Computed values

F-terminated rutile SnO$_2$(110) (terminal F: 4.7 nm⁻², bridging F: 4.7 nm⁻²) | HSE06 ΔSCF on r2SCAN+rVV10 geometries (remark: its lab check passed, but had no case like this; its calibration, in a metal, may not carry over) | core-level Sn 3d5/2 binding energy (interior line, about 7 Å deep, from the vacuum level, calibrated to one measured line) 494.92 eV